Computed values

1. wurtzite gallium(III) nitride, K-on-Ga substitution, spin-3/2 center with charge +1, near-Cs symmetry: DD-PBE0 on HSE06 geometries (remark: a state with opposed spins is lower; the ground state is unsure) total spin population on the Ga atoms -0.05 electrons, total spin population on the K atoms 0.11 electrons, total spin population on the N atoms 2.94 electrons